Q: What does r²SCAN+SOC give for BaAg₂SiTe₃Se (Cm)?
A: The valence spin splitting is 3 meV, the valence spin splitting coefficient α is 0.20 eV Å, the conduction spin splitting is 2 meV and the conduction spin splitting coefficient α is 0.16 eV Å.

Task: estimate the HSE06 hybrid DFT result for Na₄Cr₃VSe₈ (R3̄m).
Answer: calculated band gap 1.2 eV

Task: estimate the r2SCAN meta-GGA result for Pt₅AuZn₆ (Cmmm).
Answer: plasma frequency 7.07 eV, rms Fermi velocity 12.0 ×10⁵ m/s, resistivity times mean free path 12.2 ×10⁻¹⁶ Ω m², lowest plasma frequency 6.09 eV, highest plasma frequency 8.55 eV and resistivity times mean free path along best axis 8.35 ×10⁻¹⁶ Ω m²

Task: estimate the r²SCAN+rVV10 result for La₆In₂ON (Fm3̄m).
Answer: energy of formation -1.4 eV/atom

Task: estimate the r²SCAN+rVV10 result for La3GaI3 (I4132).
Answer: interband ε2 (0.5 eV) 19, interband ε2 (0.75 eV) 9.9, interband ε2 (1 eV) 6.9, interband ε2 (1.25 eV) 6.9, interband ε2 (1.5 eV) 4.8 and interband ε2 (2 eV) 6.6

Task: estimate the r2SCAN meta-GGA result for double hexagonal close-packed Y.
Answer: permittivity at 633 nm (ε1) -1.3 and permittivity at 633 nm (ε2) 16

Q: What does r2SCAN meta-GGA give for Ag₂MnS₃ (Cc)?
A: The resistivity times mean free path along worst axis is 44.7 ×10⁻¹⁶ Ω m² and the spin polarisation of current is 100 %.

Task: estimate the r²SCAN+U shifted to the HSE06 gap result for NiVO₄ (Imma).
Answer: calculated onset above band gap 0.43 eV, onset of direct absorption at 10 per μm 2.55 eV, direct absorption at 589 nm 0.50 per μm and efficiency of an ideal solar cell 0.5 μm thick by direct absorption 14.9 %

Q: What does r²SCAN+rVV10 give for C₁₆H₆CuN₈ (P1̄)?
A: The calculated band gap is 0.0 eV.

Q: What does r2SCAN meta-GGA give for GeO₂ (Fddd)?
A: The electron mass (along c) is 0.41 m_e, the electron mass (along a) is 0.42 m_e and the electron mass (along b) is 0.43 m_e.

Q: What does r2SCAN meta-GGA give for Y₃Mg₃PdCuAg (P6̄)?
A: The resistivity times mean free path along worst axis is 24.0 ×10⁻¹⁶ Ω m².

Q: What does r2SCAN meta-GGA give for Y₄Pd₁₂P (Im3̄m)?
A: The reflectance (450 nm) is 54 %, the reflectance (550 nm) is 53 %, the reflectance (633 nm) is 50 % and the reflectance (650 nm) is 50 %.

Q: What does r2SCAN meta-GGA give for MgMnSe₂ (P4/mmm)?
A: The electron mass (in the ab plane) is 0.40 m_e and the electron mass (along c) is 0.35 m_e.

Task: estimate the r²SCAN+rVV10 result for Rb₂OsBr₂Cl₄ (Fmmm).
Answer: distance to the next valence band of its spin 0.45 eV

Task: estimate the r2SCAN meta-GGA result for Li2SrBe4O6 (P4/ncc).
Answer: electron mass (in the ab plane) 1.3 m_e and electron mass (along c) 3.7 m_e

Q: What does r2SCAN meta-GGA give for MgAu2 (Cmcm)?
A: The mean Bader charge (Mg) is 1.64 e and the mean Bader charge (Au) is -0.82 e.